First-principles data

## Si, nearest-neighbor Ge_Si–Zn_Si pair, charge +1, spin 3/2, about C3v symmetry, nucleus: Si with 4 Si at 2.35 to 2.36 Å, 3.82 Å from the atom with the most spin, mean of 3 alike
DD-PBE0 on HSE06 geometries results
remark: the ground state is unsure; probably depends on the cell's size; sensitive to the k-mesh
∫(ρ↑ − ρ↓) dV over the atom's Voronoi cell: 0.037 electrons

## 1T-HfS₂, Ge_S
HSE06 results
(0/-1) charge transition level above the VBM: 1.42 eV
(0/-1) charge transition level below the CBM: 0.42 eV

## amorphous HfO₂ with 6.7 OH per 100 Å² of surface, reaction O-H* + Hf(NMe2)4 → O-Hf(NMe2)3* + HNMe2 (Hf(NMe2)4 = tetrakis(dimethylamido)hafnium) at a full inhibitor layer of hexamethyldisilazane (bound by SiMe3(NHSiMe3) + H* → SiC3H9* + SiC3H11N; 2.5 per nm²), surface cell area 1.19 nm², p = 10 Pa
transition-state theory on r2SCAN+rVV10 results
remark: not checked against measurements; a surface atom is drawn up, over an unknown barrier; one patch of a glass that a learned potential made; the top may be a constrained point on the way into the layer; with estimated vibrations
log10 of the back-reaction rate constant in s⁻¹ at 250 °C: 4.7

## amorphous SiO₂ with 4.1 OH per 100 Å² of surface, reaction Mo(cht)(CO)3 → Mo(cht)(CO)2* + CO (Mo(cht)(CO)3 = tricarbonyl(cycloheptatriene)molybdenum) at a full inhibitor layer of acetic acid (bound by AcOH + OH* → C2H3O2* + H2O; 3.4 per nm²), in-plane cell area 1.45 nm²
ωB97M-V//r2SCAN+rVV10 results
remark: not checked against measurements; a spectator ligand has slipped on or left its metal; one patch of a glass that a learned potential made; the slab has a lower form
final-state energy with products adsorbed, relative to reactants at infinite separation: 1.31 eV

## InGaZnO4 in P2/m, Al on Ga's site next to Zn on Ga's site, Ga and Zn ordered in rows, charge 0, spin 1/2, about Cs symmetry, nucleus: In with 6 O at 2.15 to 2.23 Å, 4.42 Å from the atom with the most spin, mean of 2 alike
r2SCAN on HSE06 geometries results
∫(ρ↑ − ρ↓) dV over the atom's Voronoi cell: 0.000 electrons

## GaN in P6₃mc, Sn substituting for Ga at a mixed (a+c) threading dislocation, 1/3⟨11-23⟩(11̄00) slip system, dislocation line along [0001], lowest-energy core configuration found, 1 defect per 10.4 Å of dislocation length
dielectric-dependent r2SCAN hybrid on r2SCAN geometries results
remark: the same calculation in r2SCAN missed its lab check in Si; may not be converged with the cell's size
binding energy to the dislocation in charge state +1 (positive = attractive): 0.93 eV

## S at the Σ7 symmetric tilt grain boundary with [0001] tilt axis and (213̄0) boundary plane in hcp Ru, energetically preferred site, 0.61 nm² of boundary area per solute atom
r2SCAN results
r_min(S–Ru) measured from the solute: 2.21 Å
Bader partial charge of the S impurity atom: -0.57 e
Voronoi volume VV of solute S: 13.7 Å3

## CuCl adsorbed on Al-terminated θ-CuAl2(001) precovered with 3.4 CH3CH(CH2)CH3 per nm², 1.46 nm² cell
RPBE//rev-vdW-DF2 results
remark: the same calculation in rev-vdW-DF2 missed its lab check on clean surfaces; the surface itself rearranges
ΔE_ads (negative for stable adsorption): -2.20 eV

## amorphous Al₂O₃ with 7.2 OH per 100 Å² of surface, MoF6 adsorbed on a full inhibitor layer of butylphosphonic acid (bound by BuPO3H2 + OH* → PC4H10O3* + H2O; 5.4 per nm²), less one molecule per cell,, surface cell area 1.11 nm², p = 10 Pa
transition-state theory on rev-vdW-DF2//r2SCAN+rVV10 results
remark: not checked against measurements; one patch of a glass that a learned potential made; the reference layer relaxed to a lower form; the slab has a lower form; with estimated vibrations
log₁₀ of the equilibrium fractional surface coverage of the undissociated molecule at 400 °C, reactions excluded: -7.4

## elementary step MoO₂Cl₂* → MoO₂Cl* + Cl* on B-covered Mo(110) with 23.2 preadsorbed B atoms per nm², slab cell with a surface area of 1.12 nm²
harmonic transition-state theory on RPBE//rev-vdW-DF2 results
remark: may be too fast, as any rise to the separated fragments isn't counted
base-10 logarithm of the forward reaction rate constant in s⁻¹ at 200 °C: 5.0
base-10 logarithm of the forward reaction rate constant in s⁻¹ at 300 °C: 6.3
base-10 logarithm of the forward reaction rate constant in s⁻¹ at 400 °C: 7.2
log10 of the reaction probability per incident gas molecule at 300 °C: -7.8

## bare W(110), reaction [C2H3O2]* + MoOCl4 → Cl* + [C2H3O2]MoOCl3* at a full inhibitor layer of acetic acid (bound by AcOH → C2H3O2* + ½ H2; 7.4 per nm²), 1.48 nm² cell
optB88-vdW//r2SCAN+rVV10 results
remark: not checked against measurements; from a constrained structure, not a true saddle; its electronic state is in doubt; the adsorbed precursor is ionized, so this holds only at about one per cell
ΔE‡ (from the adsorbed state): 4.35 eV